DFT results

1. ZnCd<sub>2</sub>S<sub>2</sub>Se (#156): HSE06@PBE calculated direct gap E<sub>g</sub>,dir 1.919 eV
2. beta-silicon carbide, uniaxial strain ∥ [001]: -1%: vdW-DF-cx direction-averaged hole mass m<sub>h</sub> (harmonic mean) 0.502 mₑ, energy difference ΔE with respect to the unstrained lattice 1.053 meV per atom, tension-positive uniaxial stress -3.160 GPa; vs measured: unstrained SiC (3C, F-43m): hole mass 0.45 m_e